Calculated properties

Formula  Case  Theory  Remark  Result
an isolated pair of neutral Ne and Ge atoms  lowest electronic state found, relative to the separate atoms  scalar-relativistic CCSD(T)  not checked against measurements  two-body interaction energy at 1.1 Å separation 30.07 eV; two-body interaction energy at 1.2 Å separation 18.69 eV; two-body interaction energy at 1.3 Å separation 11.89 eV; two-body interaction energy at 1.4 Å separation 7.737 eV; two-body interaction energy at 1.5 Å separation 5.145 eV; two-body interaction energy at 1.6 Å separation 3.485 eV
Sc + Ir system (two neutral atoms in free space)  lowest electronic state found, relative to the separate atoms  scalar-relativistic MP2  not checked against measurements; lacks spin-orbit coupling, which matters here  two-body interaction energy at 1 Å separation 133.1 eV; two-body interaction energy at 1.1 Å separation 78.63 eV; two-body interaction energy at 1.2 Å separation 44.95 eV; two-body interaction energy at 1.3 Å separation 23.81 eV
an isolated pair of neutral He and Mn atoms  lowest electronic state found, relative to the separate atoms  scalar-relativistic ωB97M-V  not checked against measurements  two-body interaction energy at 0.6 Å separation 73.39 eV; two-body interaction energy at 0.7 Å separation 45.84 eV; two-body interaction energy at 0.8 Å separation 29.33 eV; two-body interaction energy at 0.9 Å separation 18.89 eV; two-body interaction energy at 1 Å separation 12.38 eV; two-body interaction energy at 1.1 Å separation 8.389 eV
an isolated pair of neutral P and Ir atoms  lowest electronic state found, relative to the separate atoms  scalar-relativistic ωB97M-V  not checked against measurements; lacks spin-orbit coupling, which matters here  two-body interaction energy at 0.9 Å separation 197.9 eV; two-body interaction energy at 1 Å separation 121.3 eV; two-body interaction energy at 1.1 Å separation 73.88 eV; two-body interaction energy at 1.2 Å separation 44.04 eV; two-body interaction energy at 1.3 Å separation 25.02 eV; two-body interaction energy at 1.4 Å separation 13.00 eV
an isolated pair of neutral Ga and Pt atoms  lowest electronic state found, relative to the separate atoms  scalar-relativistic r2SCAN  not checked against measurements; lacks spin-orbit coupling, which matters here  two-body interaction energy at 1.6 Å separation 6.824 eV; two-body interaction energy at 1.8 Å separation -0.593 eV; two-body interaction energy at 2 Å separation -3.222 eV
Nb + W system (two neutral atoms in free space)  lowest electronic state found, relative to the separate atoms  scalar-relativistic Hartree-Fock  not checked against measurements  two-body interaction energy at 0.8 Å separation 615.0 eV; two-body interaction energy at 0.9 Å separation 367.4 eV; two-body interaction energy at 1 Å separation 221.3 eV
Ni + Cs system (two neutral atoms in free space)  lowest electronic state found, relative to the separate atoms  scalar-relativistic PBE0  not checked against measurements  two-body interaction energy at 2.2 Å separation -0.114 eV
an isolated pair of neutral I and Tl atoms  lowest electronic state found, relative to the separate atoms  scalar-relativistic LDA  not checked against measurements  two-body interaction energy at 0.9 Å separation 578.9 eV; two-body interaction energy at 1 Å separation 366.3 eV; two-body interaction energy at 1.1 Å separation 233.7 eV
Ge + Ba system (two neutral atoms in free space)  lowest electronic state found, relative to the separate atoms  scalar-relativistic CCSD(T)  not checked against measurements  two-body interaction energy at 0.9 Å separation 319.7 eV; two-body interaction energy at 1 Å separation 206.1 eV; two-body interaction energy at 1.1 Å separation 137.6 eV; two-body interaction energy at 1.2 Å separation 93.63 eV; two-body interaction energy at 1.3 Å separation 64.05 eV; two-body interaction energy at 1.4 Å separation 43.73 eV
Si + Ba system (two neutral atoms in free space)  lowest electronic state found, relative to the separate atoms  scalar-relativistic PBE0  not checked against measurements  two-body interaction energy at 0.6 Å separation 836.9 eV; two-body interaction energy at 0.7 Å separation 507.1 eV; two-body interaction energy at 0.8 Å separation 320.7 eV; two-body interaction energy at 0.9 Å separation 214.9 eV; two-body interaction energy at 1 Å separation 150.3 eV; two-body interaction energy at 1.1 Å separation 106.6 eV
Cu + Ir system (two neutral atoms in free space)  lowest electronic state found, relative to the separate atoms  scalar-relativistic PBE0  not checked against measurements; lacks spin-orbit coupling, which matters here  two-body interaction energy at 1.6 Å separation 7.603 eV; two-body interaction energy at 1.8 Å separation 1.241 eV; two-body interaction energy at 2 Å separation -1.271 eV; two-body interaction energy at 2.2 Å separation -2.076 eV
O + Hg system (two neutral atoms in free space)  lowest electronic state found, relative to the separate atoms  scalar-relativistic MP2  not checked against measurements  two-body interaction energy at 1.8 Å separation -0.298 eV; two-body interaction energy at 2 Å separation -0.056 eV
Sc + Ba system (two neutral atoms in free space)  lowest electronic state found, relative to the separate atoms  scalar-relativistic r2SCAN  not checked against measurements  two-body interaction energy at 0.25 Å separation 11690.8 eV; two-body interaction energy at 0.3 Å separation 7513.2 eV; two-body interaction energy at 0.35 Å separation 5077.2 eV; two-body interaction energy at 0.4 Å separation 3579.9 eV; two-body interaction energy at 0.45 Å separation 2613.3 eV; two-body interaction energy at 0.5 Å separation 1926.8 eV
Rh + Cd system (two neutral atoms in free space)  lowest electronic state found, relative to the separate atoms  scalar-relativistic r2SCAN  not checked against measurements  two-body interaction energy at 0.35 Å separation 8482.0 eV; two-body interaction energy at 0.4 Å separation 5819.8 eV; two-body interaction energy at 0.45 Å separation 4171.7 eV; two-body interaction energy at 0.5 Å separation 3090.5 eV; two-body interaction energy at 0.6 Å separation 1765.4 eV; two-body interaction energy at 0.7 Å separation 1011.1 eV
H + Ne system (two neutral atoms in free space)  lowest electronic state found, relative to the separate atoms  scalar-relativistic PBE0  not checked against measurements  two-body interaction energy at 2 Å separation 0.154 eV; two-body interaction energy at 2.2 Å separation 0.077 eV; two-body interaction energy at 2.4 Å separation 0.037 eV
Ne + Rh system (two neutral atoms in free space)  lowest electronic state found, relative to the separate atoms  scalar-relativistic r2SCAN  not checked against measurements  two-body interaction energy at 1.1 Å separation 45.10 eV; two-body interaction energy at 1.2 Å separation 28.69 eV; two-body interaction energy at 1.3 Å separation 18.24 eV; two-body interaction energy at 1.4 Å separation 11.55 eV; two-body interaction energy at 1.5 Å separation 7.364 eV; two-body interaction energy at 1.6 Å separation 4.681 eV
Pd + Au system (two neutral atoms in free space)  lowest electronic state found, relative to the separate atoms  scalar-relativistic ωB97M-V  not checked against measurements  two-body interaction energy at 0.9 Å separation 449.6 eV; two-body interaction energy at 1 Å separation 280.5 eV; two-body interaction energy at 1.1 Å separation 179.7 eV; two-body interaction energy at 1.2 Å separation 116.3 eV; two-body interaction energy at 1.3 Å separation 76.05 eV; two-body interaction energy at 1.4 Å separation 49.06 eV
an isolated pair of neutral B and O atoms  lowest electronic state found, relative to the separate atoms  scalar-relativistic Hartree-Fock  not checked against measurements  two-body interaction energy at 0.05 Å separation 8370.8 eV; two-body interaction energy at 0.07 Å separation 5375.3 eV; two-body interaction energy at 0.1 Å separation 3246.2 eV; two-body interaction energy at 0.125 Å separation 2302.1 eV; two-body interaction energy at 0.15 Å separation 1698.4 eV; two-body interaction energy at 0.2 Å separation 997.1 eV
an isolated pair of neutral Mg and Cd atoms  lowest electronic state found, relative to the separate atoms  scalar-relativistic LDA  not checked against measurements  two-body interaction energy at 1.8 Å separation 4.986 eV; two-body interaction energy at 2 Å separation 2.495 eV; two-body interaction energy at 2.2 Å separation 1.154 eV; two-body interaction energy at 2.4 Å separation 0.434 eV; two-body interaction energy at 2.6 Å separation 0.059 eV; two-body interaction energy at 2.8 Å separation -0.124 eV
Ta + Re system (two neutral atoms in free space)  lowest electronic state found, relative to the separate atoms  scalar-relativistic PBE0  not checked against measurements; lacks spin-orbit coupling, which matters here  two-body interaction energy at 1.8 Å separation -1.819 eV; two-body interaction energy at 2 Å separation -3.518 eV
Ni + Rh system (two neutral atoms in free space)  lowest electronic state found, relative to the separate atoms  scalar-relativistic LDA  not checked against measurements  two-body interaction energy at 0.3 Å separation 8010.0 eV; two-body interaction energy at 0.35 Å separation 5378.0 eV; two-body interaction energy at 0.4 Å separation 3722.8 eV; two-body interaction energy at 0.45 Å separation 2660.4 eV; two-body interaction energy at 0.5 Å separation 1952.5 eV; two-body interaction energy at 0.6 Å separation 1024.8 eV
He + Zr system (two neutral atoms in free space)  lowest electronic state found, relative to the separate atoms  scalar-relativistic MP2  not checked against measurements  two-body interaction energy at 2.2 Å separation 0.439 eV; two-body interaction energy at 2.4 Å separation 0.364 eV
H + Lu system (two neutral atoms in free space)  lowest electronic state found, relative to the separate atoms  scalar-relativistic CCSD(T)  not checked against measurements  two-body interaction energy at 0.7 Å separation 40.49 eV; two-body interaction energy at 0.8 Å separation 24.35 eV; two-body interaction energy at 0.9 Å separation 14.78 eV; two-body interaction energy at 1 Å separation 8.760 eV; two-body interaction energy at 1.1 Å separation 4.760 eV; two-body interaction energy at 1.2 Å separation 2.002 eV
Cr + Br system (two neutral atoms in free space)  lowest electronic state found, relative to the separate atoms  scalar-relativistic MP2  not checked against measurements  two-body interaction energy at 0.9 Å separation 181.3 eV; two-body interaction energy at 1 Å separation 113.7 eV; two-body interaction energy at 1.2 Å separation 47.01 eV; two-body interaction energy at 1.3 Å separation 29.83 eV; two-body interaction energy at 1.4 Å separation 18.64 eV; two-body interaction energy at 1.5 Å separation 11.00 eV